Er4S3(01-18) surface [R-3m] by r²SCAN → ΔE_ads of undissociated H2 at the r²SCAN level -0.15 eV
AgHg2GaS4 [I-42m], neutral Ag vacancy (V_Ag) by r²SCAN → vacancy-induced Δμ_tot 0.00 μ_B
K2ZrTe3 [P2_1/c] by HSE → theoretical minimum direct band gap 0.73 eV, theoretical E_gap with SO coupling 0.63 eV
Ca5ZnO6 [C2/m], (131) surface by r²SCAN → E_vac − E_CBM (semilocal DFT) 0.43 eV, IE (semilocal DFT) 4.62 eV
Ag4SnSe5 [P2_1/c] by HSE → theoretical E_gap 0.0 eV
Ca2AuP [P2_1/m] by r2SCAN+rVV10 → net spin moment 0.0 Bohr magnetons per atom
Cu2InAlSe3S [P1], (010) surface by r²SCAN → specific surface energy 0.5 J m-2
HfW31 [Fm-3m] by r²SCAN → volume per atom 16 Å^3/atom
As4S5(11-1) surface [P2_1/m] by r2SCAN+rVV10 → specific surface energy 0.2 J m-2
cristobalite-like GeSe2 [I-42d] by G₀W₀@r2SCAN → theoretical E_g^G₀W₀ 2.77 eV; vs measured: GeSe2 (amorphous): optical gap 2.18 eV (298 K, Tauc gap)
Cu2MgSnS4 [Pmn2_1] by r²SCAN → net spin moment 0.0 Bohr magnetons per atom
hexagonal WC, dilute N solute by r²SCAN → E_sol(N_C) -1.64 eV, solution energy of N on the C site at saturation -0.59 eV, N_C defect relaxation volume ΔV_rel -0.8 Å^3
Na2MgBr4 [Cmmm] by r2SCAN+rVV10 → mass per unit volume 3.35 g/cm³, decomposition energy (negative if stable) 12 meV per atom, cohesive energy (E_coh) 3.18 eV/atom
Bi16CrSn15O56 [P-1] by r²SCAN → formation enthalpy -1.6 eV/atom
Co47PdGa16 [Fmm2] by r²SCAN → mass per unit volume 8.99 g/cm³, decomposition energy (negative if stable) 88 meV per atom, cohesive energy (E_coh) 4.27 eV/atom, density of states at the Fermi level 0.85 per eV per atom
B82-Zr2Al [P6_3/mmc] by r²SCAN → surface energy for the energetically favored orientation and termination 1.79 J m-2, work function Φ for the most stable facet and termination 4.14 eV
AgGaTeSe [I2_12_12_1] by HSE → theoretical minimum direct band gap 1.32 eV, theoretical E_gap with SO coupling 1.13 eV
Li2NiO2 [P-3m1] by r2SCAN+U → formation enthalpy -1.7 eV/atom
CrCoGe [P6_3/mmc] by r²SCAN → maximum local moment m_max 2.91 μ_B, μ_0M_s 0.00 T, magnitude of the spin polarization at the Fermi level 0.00 %, energy of the lowest non-ferromagnetic order relative to the ferromagnetic state -146 meV per magnetic atom
L12 TiPd3 by r²SCAN → mass per unit volume 10.33 g/cm³, decomposition energy (negative if stable) 9 meV per atom, cohesive energy (E_coh) 4.90 eV/atom, density of states at the Fermi level 0.30 per eV per atom
ThIrSi3 [I4mm], (101) surface by r²SCAN → specific surface energy 1.5 J m-2
BaBi2O6 [P-31m] by GGA-PBEsol → volume per atom 17 Å^3/atom
La4PdSi3 [Pmm2] by r²SCAN → mass per unit volume 5.92 g/cm³, decomposition energy (negative if stable) 53 meV per atom, cohesive energy (E_coh) 5.01 eV/atom, density of states at the Fermi level 0.62 per eV per atom
Ba8Zr7TaO24 [Pm-3m] by r2SCAN0 → maximum local moment m_max 0.15 μ_B, μ_0M_s 0.02 T
Mg2Si45B [R3], without spin polarization by r²SCAN → volume per atom 22 Å^3/atom
Pt5InSi [P4/mmm], neutral Pt vacancy by r2SCAN with the RPA's correction → RPA-corrected platinum vacancy formation energy 0.94 eV
ScWN2 [P-1], neutral W vacancy (V_W) by r2SCAN+rVV10 → vacancy-induced Δμ_tot 0.00 μ_B
Mg3Pt4Ga(114) surface [I4/mmm] by the study of adsorption in HSE06 (starting from r2SCAN's structures) → H adsorption energy (HSE06) -0.60 eV, adsorption energy E_ads of CO calculated with the HSE06 hybrid functional -1.152 eV, ΔE_ads(H) − ΔE_ads(CO) (HSE06) 0.55 eV
BiIn7Se20 [Cm] by r2SCAN+rVV10 → volume per atom 28 Å^3/atom
HfNi6Si4(10-17) surface [R-3m], without spin polarization by GGA-PBEsol → specific surface energy 2.0 J m-2
AgCuGa2O4 [P-6m2] by r²SCAN → volume per atom 11 Å^3/atom
TiPt2Cu [Pmmn] by r²SCAN → mass per unit volume 14.59 g/cm³, decomposition energy (negative if stable) 17 meV per atom, cohesive energy (E_coh) 5.79 eV/atom, density of states at the Fermi level 0.42 per eV per atom